Calculated properties

compound	symmetry	experimental value	functional	remark	result
Cr2Mn3S8	Imm2, No. 44	-	r²SCAN+rVV10	-	maximum local magnetic moment 3.94 Bohr magnetons; saturation magnetization 0.34 T; magnitude of the spin polarisation P at the Fermi energy 6 %; energy change from FM to the most stable non-FM ordering -11 meV per magnetic atom
CMnN2	P63/mmc, No. 194	-	HSE06	-	maximum local magnetic moment 4.28 Bohr magnetons; saturation magnetization 0.00 T; energy change from FM to the most stable non-FM ordering -68 meV per magnetic atom
Mn4Co7Si6	Im-3m	-	r2SCAN	the magnetic order is undecided	maximum local magnetic moment 3.50 Bohr magnetons; saturation magnetization 1.04 T; magnitude of the spin polarisation P at the Fermi energy 29 %; energy change from FM to the most stable non-FM ordering 59 meV per magnetic atom
Cl3Mn	R-3m, No. 166	-	r²SCAN+rVV10	-	maximum local magnetic moment 3.93 Bohr magnetons; saturation magnetization 0.26 T; magnitude of the spin polarisation P at the Fermi energy 100 %; energy change from FM to the most stable non-FM ordering -9 meV per magnetic atom
Cu3Ni2O5	P1	-	r2SCAN	-	maximum local magnetic moment 1.54 Bohr magnetons; saturation magnetization 0.00 T; energy change from FM to the most stable non-FM ordering -27.3 meV per magnetic atom
AlRh2V	Fm-3m, No. 225	-	PBE	-	maximum local magnetic moment 1.13 Bohr magnetons; saturation magnetization 0.34 T; magnitude of the spin polarisation P at the Fermi energy 70 %; energy change from FM to the most stable non-FM ordering 21 meV per magnetic atom
GdNi	Pm-3m, No. 221	GdNi (Cmcm): saturation moment per atom = 3.7 μB (bulk magnetization)	PBE	-	maximum local magnetic moment 6.97 Bohr magnetons; saturation magnetization 0.00 T; magnitude of the spin polarisation P at the Fermi energy 0.0 %; energy change from FM to the most stable non-FM ordering -4 meV per magnetic atom
BBe4Co3Ni2	P4/mmm, No. 123	-	r2SCAN	-	maximum local magnetic moment 0.05 Bohr magnetons; saturation magnetization 0.01 T; magnitude of the spin polarisation P at the Fermi energy 5 %
V6O13	C2/m	-	r²SCAN+U	-	maximum local magnetic moment 0.80 Bohr magnetons; magnitude of the spin polarisation P at the Fermi energy 100 %
NiAs-type MnSe	-	-	r²SCAN+rVV10	-	maximum local magnetic moment 4.30 Bohr magnetons; saturation magnetization 0.00 T; energy change from FM to the most stable non-FM ordering -192 meV per magnetic atom
F8FeLiMn2	Immm, No. 71	-	PBE	-	maximum local magnetic moment 4.00 Bohr magnetons; saturation magnetization 0.40 T; energy change from FM to the most stable non-FM ordering -156.1 meV per magnetic atom
Cl3FeOZn	P21, No. 4	-	r²SCAN+U+rVV10	-	maximum local magnetic moment 3.54 Bohr magnetons; saturation magnetization 0.00 T; energy change from FM to the most stable non-FM ordering -320 meV per magnetic atom